According to r2SCAN+rVV10 shifted to the HSE06 gap, C₁₁H₁₇F₃N₂O₂ [P-1] has an onset of direct absorption at 1 per μm of 4.08 eV, a theoretical onset above band gap of 0.04 eV, an onset of direct absorption at 10 per μm of 4.28 eV, a direct absorption at 589 nm of 0.00 per μm and an efficiency of an ideal solar cell 0.5 μm thick by direct absorption of 0.0 %. At the r2SCAN+U shifted to the HSE06 gap level, UB4O8 [C2/c] shows an onset of direct absorption at 1 per μm of 3.20 eV, a theoretical onset above band gap of 0.36 eV, an onset of direct absorption at 10 per μm of 5.74 eV, a direct absorption at 589 nm of 0.00 per μm and an efficiency of an ideal solar cell 0.5 μm thick by direct absorption of 2.7 %. According to r2SCAN+rVV10 shifted to the HSE06 gap, C5H5Br5 [P21/c] has an onset of direct absorption at 1 per μm of 4.95 eV, a theoretical onset above band gap of 0.10 eV, an onset of direct absorption at 10 per μm of 5.23 eV, a direct absorption at 589 nm of 0.00 per μm and an efficiency of an ideal solar cell 0.5 μm thick by direct absorption of 0.0 %. At the r2SCAN+rVV10 shifted to the HSE06 gap level, Br₅K₃Mg [I4/mcm] shows an onset of direct absorption at 1 per μm of 5.11 eV, a theoretical onset above band gap of 0.32 eV, an onset of direct absorption at 10 per μm of 6.36 eV, a direct absorption at 589 nm of 0.00 per μm and an efficiency of an ideal solar cell 0.5 μm thick by direct absorption of 0.0 %. At the r2SCAN shifted to the HSE06 gap level, Na₂O₄PdPt [P2/m] shows an onset of direct absorption at 1 per μm of 3.30 eV, a theoretical onset above band gap of 0.54 eV, an onset of direct absorption at 10 per μm of 3.44 eV, a direct absorption at 589 nm of 0.00 per μm and an efficiency of an ideal solar cell 0.5 μm thick by direct absorption of 2.2 %. At the r2SCAN+rVV10 shifted to the HSE06 gap level, BrILi₂ [P3m1] shows an onset of direct absorption at 1 per μm of 5.29 eV, a theoretical onset above band gap of 0.12 eV, an onset of direct absorption at 10 per μm of 6.59 eV, a direct absorption at 589 nm of 0.00 per μm and an efficiency of an ideal solar cell 0.5 μm thick by direct absorption of 0.0 %. According to r2SCAN+rVV10 shifted to the HSE06 gap, C₅H₂AgN₅ [Pna2₁] has an onset of direct absorption at 1 per μm of 3.16 eV, a theoretical onset above band gap of 0.00 eV, an onset of direct absorption at 10 per μm of 3.17 eV, a direct absorption at 589 nm of 0.00 per μm and an efficiency of an ideal solar cell 0.5 μm thick by direct absorption of 3.1 %. According to r2SCAN shifted to the HSE06 gap, AgInO₈Se₂ [C2/m] has an onset of direct absorption at 1 per μm of 3.44 eV, a theoretical onset above band gap of 0.62 eV, an onset of direct absorption at 10 per μm of 5.19 eV, a direct absorption at 589 nm of 0.00 per μm and an efficiency of an ideal solar cell 0.5 μm thick by direct absorption of 1.7 %.